compound  symmetry  theory  net magnetic moment μ [μB/atom]
ZnFe₄S₅  P4/n  DFT (r2SCAN)  0.00